According to transition-state theory on rev-vdW-DF2//r2SCAN+rVV10, the reaction O-H* + Mo(cht)(CO)3 → O-Mo(CO)3(cht·H)* (Mo(cht)(CO)3 = tricarbonyl(cycloheptatriene)molybdenum) on amorphous SiO2 surface with an OH density of 4.1 nm⁻² (1.45 nm² slab cell, gas phase at 10 Pa) (remark: this method missed its lab check on sticking probabilities; a lower path may exist; one patch of a glass that a learned potential made; the slab has a lower form) has an Arrhenius activation energy E_a with the adsorbed state as initial state, T = 250 °C of 0.97 eV, a log10[k(250 °C)/s⁻¹] for the adsorbed precursor state reacting of 4.5, a log10(k_−1/s⁻¹) for the reverse step at 250 °C of 3.8 and a log10 of the one-way (forward) rate per site in s⁻¹ at 250 °C, with no reverse reaction of -1.6.